Compound & Space group & System & Method & Remark & Result \\
\hline
monoclinic ZrO2 & - & Ga incorporated on the Zr sublattice paired with F incorporated on the O sublattice, charge +1, spin 1/2, on the O site with 3 Zr at a mean 2.09 Å, about C1 symmetry, nucleus: O with 3 Zr at 2.03 to 2.18 Å, 2.91 Å from the atom with the most spin & PBEsol on HSE06 geometries & a lower, rearranged state exists & isotropic part of the ¹⁷O hyperfine tensor -2.92 MHz; uniaxial hyperfine constant b of the oxygen-17 nucleus (A∥ = a + 2b) -7.21 MHz; e²qQ/h for ¹⁷O -1.07 MHz; ∫(ρ↑ − ρ↓) dV over the atom's Voronoi cell 0.046 electrons \\
HfZrO4 & Pc & La on Zr's site next to Sc on Hf's site, polar orthorhombic phase, Hf and Zr in alternate (001) planes, charge -1, spin 1/2, about C1 symmetry, nucleus: O with 1 O at 2.09 Å, 1 Sc at 2.09 Å, 1 Zr at 2.09 Å and 1 La at 2.31 Å, with the most spin & r²SCAN on HSE06 geometries & this charge is never the stable one; in a test radical the isotropic part was over 25% off the all-electron value & isotropic part of the ¹⁷O hyperfine tensor -85.9 MHz; uniaxial hyperfine constant b of the oxygen-17 nucleus (A∥ = a + 2b) -83.4 MHz \\